crystal & symmetry & theory & result \\
\hline
Lu6Cu23 & Fm-3m & r2SCAN & unscreened free-electron (Drude) plasma energy 4.02 eV; energy of the lowest plasmon mode 13.10 eV; quasi-static Q$_{LSPR}$ (−ε$_1$/ε$_2$) at 633 nm 0.82; total solar absorptance of an opaque surface 28 %; visible light transmittance of a 10 nm film 33 %; absorptive part ε$_2$ of the interband dielectric function averaged from 800 to 2500 nm 51 \\
Fe$_2$Si$_3$ & P$\bar{3}$m1 & r2SCAN & unscreened free-electron (Drude) plasma energy 4.81 eV; lowest principal unscreened plasma frequency 4.24 eV; energy of the lowest plasmon mode 22.00 eV; total solar absorptance of an opaque surface 50 %; visible light transmittance of a 10 nm film 41 %; hyperbolic spectral bandwidth Δ(ħω) 0.00 eV \\
HoPtAl & Pnma & r2SCAN & unscreened free-electron (Drude) plasma energy 3.67 eV; lowest principal unscreened plasma frequency 2.92 eV; energy of the lowest plasmon mode 15.38 eV; quasi-static Q$_{LSPR}$ (−ε$_1$/ε$_2$) at 633 nm 0.20; total solar absorptance of an opaque surface 42 %; visible light transmittance of a 10 nm film 31 % \\
YPdZn$_4$ & Cmcm & r2SCAN & unscreened free-electron (Drude) plasma energy 4.97 eV; lowest principal unscreened plasma frequency 4.18 eV; energy of the lowest plasmon mode 12.99 eV; quasi-static Q$_{LSPR}$ (−ε$_1$/ε$_2$) at 633 nm 1.1; total solar absorptance of an opaque surface 27 %; visible light transmittance of a 10 nm film 31 % \\